Computed values

wurtzite gallium(III) nitride, Nᵢ-Ge_Ga associate by HSE06 (remark: shallow levels aren't counted) -> maximum stable charge 2 e, lowest stable charge state q_min 0 e
wurtzite aluminum nitride, Hᵢ-O_N associate by HSE06 (remark: shallow levels aren't counted) -> maximum stable charge 2 e, lowest stable charge state q_min 0 e
HfZrO4 (Pc), W on Hf's site next to interstitial H, an ordered alloy by HSE06 (remark: shallow levels aren't counted) -> maximum stable charge 3 e
4H-SiC (P63mc), Si on C's site next to interstitial F by HSE06 (remark: shallow levels aren't counted) -> maximum stable charge 3 e, lowest stable charge state q_min -1 e